DFT results

Q: What does ωB97M-V//ωB97X-D3(BJ) give for loss of N⁺ from gas-phase HN3⁺ leaving neutral N2H (parent molecule: hydrazoic acid) (remark: not checked against measurements)?
A: The ΔE of dissociation at 0 K is 8.30 eV.

Q: What does ωB97M-V//ωB97X-D3(BJ) give for the gas-phase dissociation Al(NMe2)2⁻ → Al(NMe2) + NMe2⁻ (remark: not checked against measurements)?
A: The ΔE of dissociation at 0 K is 2.62 eV.

Q: What does ωB97M-V//ωB97X-D3(BJ) give for the gas-phase dissociation PH2Ph⁺ → PH2⁺ + Ph (remark: not checked against measurements)?
A: The ΔE of dissociation at 0 K is 4.89 eV.

Q: What does ωB97M-V//ωB97X-D3(BJ) give for the gas-phase dissociation InMe3(CO)⁻ → InMe3⁻ + CO (remark: not checked against measurements)?
A: The ΔE of dissociation at 0 K is 0.34 eV.

Task: estimate the ωB97M-V//ωB97X-D3(BJ) result for CoClBr2⁺(g) dissociating from its rearranged geometry to CoClBr⁺(g) and Br(g) (remark: not checked against measurements; unsure, as CCSD(T) disagrees; an electronic state is unsure).
Answer: ΔE of dissociation at 0 K 2.02 eV

Q: What does ωB97M-V//ωB97X-D3(BJ) give for the gas-phase dissociation Si2H5Cl⁻ → Si2H5 + Cl⁻ (parent molecule: chlorodisilane) (remark: not checked against measurements)?
A: The ΔE of dissociation at 0 K is 1.13 eV.

Q: What does ωB97M-V//ωB97X-D3(BJ) give for gas-phase elimination of an atomic oxygen anion from SeOF⁻ to leave SeF (remark: not checked against measurements)?
A: The ΔE of dissociation at 0 K is 4.54 eV.

Task: estimate the ωB97M-V//ωB97X-D3(BJ) result for gas-phase fragmentation of the CoF(CO)⁻ anion to CoF⁻ and neutral CO (remark: not checked against measurements; spin-contaminated).
Answer: ΔE of dissociation at 0 K 1.67 eV

Task: estimate the ωB97M-V//ωB97X-D3(BJ) result for the gas-phase dissociation Ti(MeCp)I3⁺ (rearranged) → TiI3 + MeCp⁺ (remark: not checked against measurements; the double hybrid and the other functionals disagree; a ground state's spin is unsure).
Answer: ΔE of dissociation at 0 K 2.86 eV

Q: What does ωB97M-V//ωB97X-D3(BJ) give for the gas-phase dissociation [(ZnCl2)2]⁺ → ZnCl2⁺ + ZnCl2 (remark: not checked against measurements)?
A: The ΔE of dissociation at 0 K is 1.51 eV.

Task: estimate the ωB97M-V//ωB97X-D3(BJ) result for the gas-phase dissociation BH2(AsH3)⁻ (rearranged) → BH2⁻ + AsH3 (remark: not checked against measurements; a ground state's spin is unsure).
Answer: ΔE of dissociation at 0 K 4.32 eV

Task: estimate the ωB97M-V//ωB97X-D3(BJ) result for the gas-phase dissociation Htriaz⁺ (rearranged) → triaz⁺ + H (parent molecule: 1,3-diisopropyltriazene, triaz: the neutral radical of the 1,3-diisopropyltriazenido ligand) (remark: not checked against measurements; the ion is at best metastable).
Answer: ΔE of dissociation at 0 K 3.09 eV